Q: What does TASK give for C on O's site near the interface of amorphous Al2O3 on amorphous InGaZnO4 (0.1 Å into the amorphous InGaZnO4 from interface 2) (remark: one site in one model; one charge is only metastable; the glass itself may hold the carrier; the same calculation in HSE06 missed its lab check)?
A: The thermodynamic transition level ε(0/-1) relative to the valence band maximum of amorphous InGaZnO4 is 2.76 eV, the thermodynamic transition level ε(0/-2) relative to the valence band maximum of amorphous InGaZnO4 is 2.64 eV and the thermodynamic transition level ε(-1/-2) relative to the valence band maximum of amorphous InGaZnO4 is 2.53 eV.

Task: estimate the r2SCAN on HSE06 geometries result for C on O's site next to Ge on Al's site in α-Al2O3 [R-3c] (charge 0, spin 1/2, about C1 symmetry, nucleus: O with 4 Al at 1.86 to 1.99 Å, 2.74 Å from the atom with the most spin, mean of 2 alike).
Answer: CQ(¹⁷O) 2.22 MHz and net unpaired spin inside the atomic Voronoi polyhedron 0.042 electrons

Q: What does harmonic transition-state theory on optB88-vdW//rev-vdW-DF2 give for SiBrI3* ⟶ SiI3* + Br* on the Si-terminated ZrSi2(021) surface (c < a < b) (remark: the same calculation in rev-vdW-DF2 missed its lab check on barriers; the surface itself rearranges; only an estimate, as no saddle converged)?
A: The log10 of the backward rate constant in site⁻¹ s⁻¹ at 300 °C and unit coverages is -3.1 and the log10 of the reaction probability per gas-surface collision at 300 °C is 0.0.

Task: estimate the RPBE on r2SCAN geometries result for the recoil ejection of Mo from the surface of N-modified Mo(110) (3.6 N nm⁻² added to the bare surface) (θ = 0° kick along the outward normal to Mo, anchored by 10 Mo-Mo and 1 Mo-N bonds, 1.08 Å below the highest atom, 0.84 nm² cell, 0 K) (remark: the same calculation in r2SCAN missed its lab check on differences between elements' cohesive energies).
Answer: energy cost of removing a neutral molybdenum atom with all atomic positions fixed 8.31 eV

Q: What does r2SCAN with half a core hole give for an O atom (neighbours Ga at 1.93 Å (which has 5 O), Zn at 2.00 Å (5 O), Zn at 2.01 Å (4 O), Zn at 2.06 Å (4 O)) in amorphous gallium zinc oxide with an atomic Ga:Zn ratio of 1:1 (quenched sample no. 2, free of defects, convolved with a 1 eV broadening function, energies calibrated on the observed peak of ZnO) (remark: not checked against measurements; a learned potential made the glass)?
A: The O K-edge XANES peak height (absolute cross section, peak 1 of 2) is 1.29 Mb and the O K-edge XAS peak cross-section (peak 2 of 2) is 0.63 Mb.

Task: estimate the HSE06 ΔSCF on r2SCAN geometries result for an In atom (with a share of the trapped electrons; neighbours O at 2.20, 2.28, 2.29 and 2.31 Å; nearest metal Zn at 2.73 Å; 1.7 Å from the defect) at an O vacancy with one H 3.4 Å away (charge -1; as H on metal; the missing O was bonded to 3 In and 1 Zn; the metals nearest to the vacant site are In at 1.7 Å, Zn at 2.0 Å, Zn at 2.2 Å, Zn at 2.7 Å and Zn at 3.0 Å) in amorphous indium zinc oxide with an atomic In:Zn ratio of 1:3 (remark: not checked against measurements; a learned potential made the glass; it may ionize in a larger cell; metals trap two of the electrons, and in HSE06 such forms are almost never as stable as charge +1; without the cell's charged background, about 0.2 eV higher per unit of positive charge).
Answer: In 3d BE shift vs. mean In BE of the defect-free film -0.38 eV

Task: estimate the optB86b-vdW on r2SCAN geometries result for interstitial Na in Mo2N [I41/amd] (remark: not checked against measurements; the host's order may not be its lowest; the perfect host can distort, which makes this less sure).
Answer: heat of solution of Na from bulk sodium 6.32 eV

Task: estimate the PBEsol at r2SCAN's lattice result for P on In's site next to P on In's site in zinc-blende InP [F-43m] (charge -2, C1 symmetry) (remark: further local modes may be missing).
Answer: mean distance from P to 3 P neighbours (for one of the defect's two P, 64-site cell, one k-point) 2.192 Å and mean distance from P to 2 P neighbours (for the other of the defect's two P, 64-site cell, one k-point) 2.202 Å

Task: estimate the r2SCAN+rVV10 result for an O vacancy near the Al2O3/As-terminated In0.5Ga0.5As(001) interface (5.2 Å into the amorphous Al2O3 from interface 1, the upper As-terminated (001) face of In0.5Ga0.5As against Al2O3, total charge 0, reaction: the O vacancy + H2 → 2 H on its cations) (remark: one path at one site in one model; not checked against measurements).
Answer: forward activation energy 0.42 eV, reverse barrier 1.84 eV and reaction energy, ΔE -1.42 eV

Task: estimate the G0W0@r2SCAN + r2SCAN relaxation energies result for interstitial Co in antiferroelectric lead zirconate (remark: a lower state may be missing; less sure for a partly filled d or f shell; a charge may not be stable; the host's gap is unsure; not converged with the cell's size; not checked against measurements).
Answer: trap level Et − Ev (0/−1) 3.32 eV and trap level Et − Ev (−1/−3) 3.82 eV

Q: What does optB88-vdW//rev-vdW-DF2 give for the reaction TiCp2* + H* → Ti(Cp)* + CpH* on Si/Ti-terminated C54-TiSi2(131) (axes a < b < c) (remark: this method puts whole depositions too far uphill; an adsorbate's ring lies on the surface, and has nearly left its metal)?
A: The energy of reaction with all species adsorbed separately is 0.68 eV.

Task: estimate the r2SCAN on HSE06 geometries result for a Ti atom occupying an Al lattice site next to interstitial H in aluminum nitride (charge +1, spin 1/2, about Cs symmetry, nucleus: Ti with 4 N at 1.94 to 2.14 Å, part of the defect and with the most spin) (remark: not checked against measurements; this charge is never the stable one).
Answer: ⁴⁷Ti quadrupolar coupling constant -28.1 MHz

Task: estimate the HSE06 ΔSCF on r2SCAN geometries result for a hydroxyl's O at interstitial H (charge -1; with two electrons trapped on metals) in amorphous indium zinc oxide with an atomic In:Zn ratio of 2:1 (remark: a learned potential made the glass; most sites may ionize in a larger cell; some sites aren't minima in HSE06; most sites include a lasting rearrangement of the glass; most sites are probably less stable than at charge +1).
Answer: O 1s ΔBE spread (1σ over 33 sites) 0.37 eV

Q: What does LDA give for perovskite BaTiO3 with 2 Ba replaced by Pb in a supercell of 8 formula units (stress-free SQS, one configuration, sp. gr. Cm, pseudocubic c ≥ b ≥ a) (remark: the same calculation in PBEsol on the r2SCAN+rVV10 structure missed its lab check)?
A: The ε∞ along a is 6.71, the high-frequency dielectric constant along b is 6.71 and the high-frequency relative permittivity parallel to the c axis is 6.36.

Q: What does rev-vdW-DF2 give for a bilayer of GaSe-type Ga2SeTe (Te-Ga-Ga-Se from the bottom) on ZrSe2 sliding from AbC AbbA to AbC BccB stacking (sites lettered from the bottom, anions in capitals, strained to a common lattice) (remark: not checked against measurements; rough, as the gap is nearly or fully closed)?
A: The change in electrostatic potential difference across the slab (vacuum above minus vacuum below) is -10.1 mV and the switchable 2D sheet polarization (half the size of the change in dipole per area normal to the plane) is 0.045 pC/m.

Q: What does harmonic transition-state theory on rev-vdW-DF2 give for the reaction Co(iPr-dad)2* → Co(CH3CH(CH3)NCHCNCH(CH3)CH3)(iPr-dad)* + H* on Co/Si-terminated CoSi(100) precovered with 3.8 I per nm² (1.56 nm² cell, iPr-dad: 1,4-diisopropyl-1,4-diazabutadiene) (remark: this method missed its lab check on clean surfaces' barriers; the search may have missed a lower arrangement of the layer; any barrier to entering the layer is left out; may be too fast, as any rise to the separated fragments isn't counted)?
A: The log10(reaction probability per collision from the gas) at 300 °C, site blocking by the layer ignored is 0.0.